Relaxed structures from a DFT study of W on Si's site at the Si core of the Lomer edge dislocation in SiC (F-43m)

They can include metastable forms and reference structures, such as a clean host or a free molecule. Learned potentials proposed many of the starting structures, and made any amorphous part.

The defect in the dipole's cell (C280Si279W), relaxed in r2SCAN:
560
Lattice="15.3561 -15.482 -1.5404 15.3562 15.482 1.5401 0 0 12.3218" pbc="T T T"
Si 15.323 -13.824 -0.003
C 13.924 -12.657 -0.002
C 16.979 -12.728 -0.002
Si 15.752 -9.4 -0.003
Si 18.828 -9.43 0.006
Si 12.74 -9.324 -0.003
Si 9.731 -9.214 -0.002
C 14.278 -8.268 -0.004
C 17.312 -8.298 0.002
C 20.431 -8.338 0.006
C 8.188 -8.203 -0.002
C 11.271 -8.211 -0.004
Si 6.648 -5.182 0.008
Si 9.719 -5.166 0.001
Si 12.723 -5.067 -0.007
Si 15.723 -4.985 -0.002
Si 18.814 -4.942 0
Si 21.963 -4.869 0.001
Si 25.122 -4.871 0.001
C 8.179 -4.184 0.01
C 5.166 -4.098 0.027
C 11.18 -4.05 -0.011
C 14.153 -3.903 -0.003
C 17.206 -3.856 -0.001
C 20.334 -3.785 0
C 26.75 -3.788 -0.001
C 23.543 -3.685 0
Si 9.333 -1.034 0.009
Si 4.175 -0.691 -0.013
Si 12.185 -0.673 -0.001
Si 1.133 -0.593 -0.006
Si 15.24 -0.582 -0.001
Si 18.348 -0.515 -0.001
Si 28.74 -0.518 -0.003
Si 21.548 -0.364 -0.001
Si 25.542 -0.365 -0.001
Si 7.047 -1.013 0.134
C 15.076 -14.91 1.538
Si 14.08 -11.568 1.538
Si 17.131 -11.632 1.54
C 18.762 -10.551 1.545
C 15.67 -10.492 1.539
C 12.682 -10.379 1.538
Si 8.19 -7.195 1.541
Si 11.273 -7.192 1.538
Si 14.285 -7.197 1.537
Si 17.322 -7.187 1.541
Si 20.432 -7.19 1.543
Si 23.545 -7.19 1.543
C 6.641 -6.194 1.544
C 9.733 -6.183 1.54
C 12.774 -6.118 1.534
C 15.783 -6.079 1.539
C 18.862 -6.066 1.541
C 21.987 -6.023 1.542
Si 11.12 -3.019 1.54
Si 14.033 -2.82 1.539
Si 17.089 -2.756 1.54
Si 20.251 -2.662 1.54
Si 26.836 -2.664 1.539
Si 23.544 -2.532 1.54
C 9.601 -2.052 1.543
C 3.936 -1.768 1.532
C 12.437 -1.757 1.538
C 15.457 -1.669 1.539
C 18.553 -1.61 1.54
C 28.535 -1.613 1.538
C 21.769 -1.478 1.54
C 25.32 -1.479 1.539
Si 10.135 1.446 1.545
Si 3.059 1.596 1.54
Si 13.321 1.598 1.539
Si 16.413 1.659 1.539
Si 19.437 1.754 1.539
Si 27.656 1.755 1.538
Si 22.258 2.082 1.539
Si 24.836 2.082 1.539
C 11.591 2.662 1.541
C 14.758 2.754 1.538
C 17.813 2.824 1.538
C 20.702 3.041 1.538
C 26.392 3.043 1.538
C 23.547 3.318 1.539
Si 12.902 6.041 1.54
Si 15.98 6.076 1.538
Si 18.993 6.153 1.538
Si 22.003 6.266 1.538
C 8.191 7.131 1.547
C 11.306 7.145 1.545
C 14.415 7.172 1.538
C 17.452 7.206 1.537
C 20.46 7.264 1.538
Si 18.981 10.381 1.549
Si 12.91 10.534 1.539
Si 15.987 10.473 1.542
C 17.55 11.544 1.546
C 14.515 11.616 1.538
Si 8.185 -3.18 1.558
Si 5.249 -3.032 1.558
C 6.765 -2.058 1.613
Si 6.241 1.46 1.571
C 8.2 2.44 1.555
C 4.786 2.672 1.555
Si 6.625 5.97 1.551
Si 9.764 5.974 1.552
Si 15.323 -13.824 3.079
C 13.924 -12.656 3.079
C 16.979 -12.728 3.08
Si 15.753 -9.4 3.08
Si 18.83 -9.433 3.084
Si 12.742 -9.325 3.079
Si 9.734 -9.216 3.079
C 14.28 -8.268 3.078
C 17.314 -8.299 3.082
C 20.432 -8.339 3.083
C 8.191 -8.208 3.079
C 11.274 -8.214 3.079
Si 6.649 -5.178 3.083
Si 9.725 -5.171 3.083
Si 12.732 -5.075 3.078
Si 15.727 -4.987 3.08
Si 18.816 -4.942 3.082
Si 21.964 -4.869 3.082
Si 25.123 -4.87 3.081
C 8.185 -4.19 3.09
C 5.175 -4.081 3.085
C 11.194 -4.064 3.078
C 14.159 -3.906 3.079
C 17.209 -3.857 3.08
C 20.335 -3.785 3.081
C 26.752 -3.787 3.079
C 23.544 -3.685 3.081
Si 7.037 -1.039 3.124
Si 9.335 -1.039 3.083
Si 4.181 -0.685 3.077
Si 12.191 -0.676 3.079
Si 1.133 -0.589 3.078
Si 15.243 -0.583 3.08
Si 18.35 -0.515 3.08
Si 28.74 -0.518 3.078
Si 21.549 -0.364 3.08
Si 25.542 -0.365 3.079
C 5.901 0.383 3.098
C 10.472 0.381 3.081
C 2.807 0.511 3.079
C 13.57 0.515 3.079
C 16.659 0.574 3.079
C 19.759 0.67 3.08
C 27.333 0.67 3.079
C 22.727 1.066 3.08
C 24.365 1.066 3.079
Si 8.195 3.601 3.09
Si 4.912 3.777 3.091
Si 11.465 3.769 3.081
Si 14.604 3.846 3.078
Si 17.656 3.911 3.078
Si 20.61 4.093 3.078
Si 26.483 4.095 3.078
Si 23.547 4.282 3.079
C 6.6 4.803 3.088
C 9.784 4.804 3.084
C 12.969 4.922 3.079
C 16.064 4.984 3.077
C 19.053 5.098 3.077
C 22.015 5.261 3.078
C 25.078 5.263 3.078
Si 11.301 8.292 3.081
Si 14.402 8.281 3.079
Si 17.437 8.268 3.08
Si 20.458 8.279 3.081
C 18.947 9.34 3.084
C 12.867 9.411 3.08
C 15.938 9.384 3.079
C 9.745 9.459 3.082
Si 17.69 12.646 3.074
Si 14.639 12.719 3.077
C 16.274 13.805 3.076
C 15.078 -14.911 4.618
Si 14.084 -11.569 4.62
Si 17.139 -11.638 4.624
C 18.768 -10.552 4.623
C 15.676 -10.496 4.622
C 12.685 -10.379 4.62
Si 8.19 -7.196 4.619
Si 11.275 -7.194 4.62
Si 14.289 -7.2 4.619
Si 17.325 -7.189 4.622
Si 20.434 -7.193 4.623
Si 23.545 -7.193 4.622
C 6.641 -6.199 4.617
C 9.735 -6.187 4.621
C 12.779 -6.124 4.618
C 15.786 -6.081 4.621
C 18.864 -6.068 4.622
C 21.987 -6.025 4.622
Si 8.182 -3.18 4.629
Si 5.25 -3.035 4.621
Si 11.119 -3.021 4.618
Si 14.033 -2.821 4.619
Si 17.089 -2.756 4.621
Si 20.252 -2.662 4.621
Si 26.835 -2.665 4.62
Si 23.544 -2.532 4.621
C 6.765 -2.054 4.638
C 9.599 -2.053 4.617
C 3.932 -1.774 4.607
C 12.438 -1.759 4.619
C 15.457 -1.669 4.62
C 18.554 -1.61 4.62
C 28.534 -1.614 4.618
C 21.769 -1.478 4.621
C 25.32 -1.479 4.62
Si 6.238 1.449 4.633
Si 10.137 1.444 4.62
Si 3.058 1.595 4.622
Si 13.322 1.598 4.619
Si 16.413 1.659 4.619
Si 19.438 1.755 4.62
Si 27.656 1.755 4.619
Si 22.258 2.082 4.62
Si 24.837 2.083 4.619
C 8.201 2.435 4.625
C 4.786 2.668 4.627
C 11.593 2.662 4.619
C 14.759 2.755 4.619
C 17.813 2.824 4.619
C 20.702 3.042 4.619
C 26.392 3.044 4.619
C 23.547 3.319 4.62
Si 6.625 5.968 4.623
Si 9.762 5.972 4.617
Si 12.9 6.04 4.618
Si 15.978 6.073 4.617
Si 18.992 6.149 4.618
Si 22.005 6.264 4.619
C 8.191 7.13 4.621
C 11.304 7.144 4.617
C 14.413 7.168 4.616
C 17.449 7.198 4.616
C 20.46 7.258 4.618
Si 18.992 10.39 4.62
Si 12.913 10.535 4.619
Si 15.996 10.48 4.615
C 14.52 11.618 4.617
C 17.567 11.56 4.612
C 5.159 -4.108 6.137
Si 8.223 3.639 6.142
C 18.943 9.335 6.149
C 15.932 9.377 6.147
Si 15.339 -13.826 6.158
C 13.935 -12.659 6.16
C 17.008 -12.741 6.164
Si 15.755 -9.401 6.162
Si 18.835 -9.437 6.165
Si 12.742 -9.324 6.161
Si 9.733 -9.214 6.161
C 14.281 -8.268 6.161
C 17.317 -8.302 6.163
C 20.435 -8.342 6.164
C 8.189 -8.204 6.162
C 11.273 -8.212 6.163
Si 6.644 -5.183 6.154
Si 9.72 -5.169 6.16
Si 12.732 -5.077 6.157
Si 15.726 -4.987 6.161
Si 18.816 -4.943 6.162
Si 21.964 -4.871 6.162
Si 25.121 -4.872 6.161
C 8.178 -4.194 6.161
C 11.194 -4.069 6.154
C 14.157 -3.906 6.16
C 17.208 -3.857 6.161
C 20.335 -3.785 6.162
C 26.747 -3.789 6.159
C 23.542 -3.686 6.161
Si 7.04 -1.032 6.165
Si 9.329 -1.035 6.152
Si 4.17 -0.706 6.154
Si 12.187 -0.674 6.158
Si 1.131 -0.595 6.159
Si 15.241 -0.582 6.159
Si 18.349 -0.515 6.16
Si 28.739 -0.518 6.159
Si 21.549 -0.364 6.16
Si 25.542 -0.365 6.16
C 5.93 0.404 6.191
C 10.47 0.384 6.157
C 2.814 0.507 6.158
C 13.568 0.516 6.159
C 16.658 0.574 6.16
C 19.759 0.67 6.16
C 27.334 0.671 6.159
C 22.728 1.066 6.16
C 24.366 1.066 6.16
Si 4.919 3.779 6.163
Si 11.469 3.771 6.157
Si 14.604 3.846 6.159
Si 17.656 3.911 6.159
Si 20.61 4.093 6.16
Si 26.485 4.095 6.16
Si 23.548 4.282 6.16
C 6.608 4.81 6.159
C 9.796 4.821 6.151
C 12.971 4.923 6.159
C 16.064 4.984 6.159
C 19.053 5.098 6.16
C 22.016 5.261 6.161
C 25.08 5.263 6.161
Si 11.298 8.288 6.159
Si 14.398 8.278 6.154
Si 17.434 8.266 6.153
Si 20.456 8.278 6.156
C 12.864 9.407 6.157
C 9.744 9.456 6.161
Si 17.687 12.64 6.153
Si 14.637 12.717 6.158
C 16.272 13.803 6.157
C 6.716 -2.069 7.638
C 3.823 -1.876 7.605
Si 6.406 1.583 7.637
C 15.098 -14.914 7.696
Si 14.088 -11.569 7.699
Si 17.147 -11.64 7.7
C 18.777 -10.558 7.705
C 15.68 -10.498 7.7
C 12.687 -10.381 7.7
Si 8.185 -7.19 7.702
Si 11.269 -7.188 7.703
Si 14.286 -7.197 7.701
Si 17.324 -7.189 7.702
Si 20.435 -7.193 7.704
Si 23.545 -7.193 7.703
C 6.636 -6.186 7.702
C 9.728 -6.177 7.705
C 12.774 -6.119 7.701
C 15.784 -6.08 7.701
C 18.864 -6.068 7.702
C 21.987 -6.025 7.703
Si 8.16 -3.158 7.688
Si 5.21 -3.053 7.658
Si 11.114 -3.024 7.69
Si 14.027 -2.819 7.699
Si 17.086 -2.756 7.701
Si 20.25 -2.662 7.701
Si 26.83 -2.666 7.7
Si 23.542 -2.532 7.701
C 9.598 -2.064 7.67
C 12.428 -1.757 7.697
C 15.452 -1.669 7.7
C 18.551 -1.61 7.701
C 28.525 -1.616 7.698
C 21.767 -1.478 7.701
C 25.317 -1.479 7.7
Si 10.127 1.458 7.69
Si 3.104 1.579 7.7
Si 13.316 1.6 7.698
Si 16.411 1.66 7.699
Si 19.437 1.754 7.7
Si 27.662 1.755 7.699
Si 22.259 2.082 7.7
Si 24.839 2.082 7.7
C 8.246 2.501 7.666
C 4.828 2.671 7.702
C 11.591 2.664 7.699
C 14.756 2.754 7.7
C 17.812 2.824 7.7
C 20.703 3.042 7.7
C 26.396 3.042 7.7
C 23.549 3.318 7.7
Si 6.63 5.965 7.703
Si 9.762 5.969 7.7
Si 12.902 6.04 7.699
Si 15.98 6.076 7.699
Si 18.992 6.153 7.699
Si 22.003 6.267 7.701
C 8.193 7.128 7.703
C 11.304 7.141 7.7
C 14.414 7.171 7.697
C 17.45 7.205 7.698
C 20.459 7.264 7.7
Si 18.977 10.376 7.685
Si 12.907 10.532 7.698
Si 15.979 10.463 7.684
C 17.533 11.524 7.669
C 14.509 11.611 7.695
Si 15.34 -13.827 9.237
C 13.935 -12.66 9.238
C 17.01 -12.745 9.232
Si 15.754 -9.401 9.239
Si 18.834 -9.436 9.244
Si 12.741 -9.324 9.24
Si 9.731 -9.214 9.24
C 14.28 -8.268 9.24
C 17.316 -8.301 9.242
C 20.434 -8.341 9.245
C 8.188 -8.203 9.241
C 11.271 -8.212 9.241
Si 6.639 -5.167 9.239
Si 9.709 -5.153 9.241
Si 12.722 -5.069 9.24
Si 15.722 -4.986 9.24
Si 18.814 -4.942 9.242
Si 21.963 -4.871 9.243
Si 25.12 -4.872 9.242
C 8.163 -4.157 9.243
C 5.166 -4.064 9.24
C 11.181 -4.053 9.239
C 14.151 -3.903 9.239
C 17.205 -3.856 9.241
C 20.333 -3.785 9.242
C 26.747 -3.789 9.24
C 23.542 -3.686 9.242
Si 9.235 -1.042 9.156
Si 4.109 -0.924 9.157
Si 12.155 -0.674 9.235
Si 1.143 -0.611 9.233
Si 15.23 -0.582 9.239
Si 18.346 -0.515 9.24
Si 28.743 -0.522 9.238
Si 21.548 -0.364 9.241
Si 25.543 -0.366 9.24
C 10.4 0.384 9.233
C 2.894 0.47 9.231
C 13.544 0.516 9.238
C 16.65 0.574 9.24
C 19.756 0.67 9.24
C 27.341 0.671 9.239
C 22.728 1.065 9.24
C 24.367 1.066 9.24
Si 8.219 3.634 9.25
Si 11.469 3.768 9.241
Si 14.604 3.847 9.24
Si 17.655 3.911 9.24
Si 20.61 4.093 9.24
Si 26.486 4.094 9.24
Si 23.548 4.282 9.241
C 6.614 4.807 9.248
C 9.795 4.814 9.245
C 12.971 4.923 9.24
C 16.064 4.986 9.239
C 19.053 5.099 9.24
C 22.015 5.262 9.241
C 25.08 5.263 9.241
Si 11.297 8.287 9.241
Si 14.399 8.28 9.238
Si 17.436 8.272 9.238
Si 20.455 8.285 9.24
C 18.945 9.348 9.238
C 12.862 9.407 9.239
C 15.933 9.383 9.234
C 9.743 9.456 9.242
Si 17.63 12.592 9.199
Si 14.623 12.713 9.236
C 16.248 13.79 9.232
C 6.457 0.836 9.302
Si 4.936 3.773 9.251
W 6.684 -0.991 9.401
C 15.08 -14.911 10.778
Si 14.084 -11.57 10.778
Si 17.14 -11.639 10.776
C 15.676 -10.498 10.777
C 18.764 -10.547 10.79
C 12.684 -10.381 10.779
Si 8.185 -7.19 10.78
Si 11.268 -7.188 10.779
Si 14.284 -7.197 10.779
Si 17.322 -7.188 10.782
Si 20.433 -7.192 10.785
Si 23.545 -7.192 10.786
C 6.637 -6.183 10.78
C 9.726 -6.175 10.779
C 12.772 -6.118 10.778
C 15.782 -6.079 10.78
C 18.862 -6.068 10.783
C 21.987 -6.024 10.784
Si 8.175 -3.172 10.795
Si 5.198 -3.071 10.817
Si 11.093 -2.996 10.769
Si 14.022 -2.817 10.778
Si 17.084 -2.755 10.781
Si 20.249 -2.662 10.781
Si 26.832 -2.665 10.78
Si 23.542 -2.532 10.781
C 9.557 -2.015 10.764
C 3.868 -1.831 10.813
C 12.421 -1.75 10.777
C 15.448 -1.668 10.78
C 18.549 -1.61 10.781
C 28.529 -1.615 10.779
C 21.767 -1.478 10.781
C 25.318 -1.479 10.78
Si 10.124 1.452 10.788
Si 3.108 1.575 10.775
Si 13.314 1.599 10.78
Si 16.41 1.659 10.78
Si 19.437 1.754 10.78
Si 27.662 1.754 10.78
Si 22.258 2.082 10.78
Si 24.839 2.082 10.78
C 8.254 2.514 10.845
C 4.822 2.686 10.812
C 11.588 2.66 10.781
C 14.755 2.753 10.779
C 17.812 2.824 10.78
C 20.702 3.041 10.78
C 26.396 3.042 10.78
C 23.548 3.317 10.78
Si 6.63 5.967 10.791
Si 9.763 5.971 10.789
Si 12.902 6.04 10.781
Si 15.98 6.077 10.779
Si 18.992 6.154 10.78
Si 22.002 6.267 10.78
C 8.193 7.129 10.786
C 11.304 7.142 10.783
C 14.415 7.172 10.78
C 17.451 7.207 10.779
C 20.459 7.265 10.78
Si 18.982 10.393 10.777
Si 12.906 10.531 10.779
Si 15.983 10.471 10.776
C 17.542 11.546 10.773
C 14.508 11.612 10.778
Si 6.407 1.624 10.914
C 6.723 -2.088 11.007
C 5.931 0.413 12.336
C 10.465 0.387 12.325
C 2.815 0.51 12.319
C 13.566 0.516 12.32
C 16.657 0.574 12.32
C 19.758 0.67 12.321
C 27.335 0.67 12.32
C 22.728 1.065 12.321
C 24.366 1.065 12.32
Si 4.914 3.79 12.343
Si 11.468 3.77 12.325
Si 14.604 3.846 12.32
Si 17.656 3.911 12.32
Si 20.61 4.093 12.32
Si 26.484 4.094 12.32
Si 23.547 4.282 12.32
C 6.608 4.814 12.339
C 9.799 4.826 12.341
C 12.971 4.923 12.321
C 16.064 4.985 12.319
C 19.053 5.099 12.32
C 22.015 5.262 12.32
C 25.078 5.263 12.32
Si 11.298 8.288 12.324
Si 14.401 8.281 12.32
Si 17.438 8.273 12.319
Si 20.456 8.285 12.32
C 12.864 9.408 12.321
C 15.935 9.385 12.32
C 18.948 9.35 12.321
C 9.744 9.457 12.323
Si 17.649 12.615 12.328
Si 14.628 12.714 12.317
C 16.256 13.796 12.318
Si 8.228 3.65 12.362
